anion-site Se-doped P21/c monoclinic Hf0.5Zr0.5O2 at 1.56% of anion sites (0 GPa, Hf16Zr16O63Se quasirandom supercell, single configuration) was studied in r2SCAN+rVV10, where its ECN(Hf) equals 6.7, its mean bond length of hafnium atoms equals 2.132 angstrom, its ECN(Zr) equals 6.7, its mean bond length of zirconium atoms equals 2.149 angstrom, its ECN(O) equals 3.4 and its mean bond length of oxygen atoms equals 2.139 angstrom.